At the DFT (r2SCAN) level, Ti₆Ru₆OsAl (space group R-3m) shows a D_calc of 9.22 g/cm^3, an E_hull (compound itself excluded from the hull) of -5 meV/atom, a cohesive energy of the solid of 6.40 eV/atom and a density of states at the Fermi level of 0.22 per eV per atom.
At the r2SCAN+rVV10 level, the ordered Cd₀.₅Zn₀.₅GeN₂ (010) surface (space group Pc) (against: water) (remark: about 0.4 eV more on a face of like energy) shows a VBM depth below vacuum (semi-local functional) of 5.83 eV and a semi-local DFT electron affinity (EA) of 3.87 eV.